Simulation summary

At the r2SCAN+D3(BJ)-ATM level, a neutral Ge vacancy (site 7 of 7) in Sn$_7$Ge$_7$Si$_2$ (#156) (relative to the pure elements, supercell of 48 atoms) (remark: doubtful) shows a defect formation energy of 1.7 eV.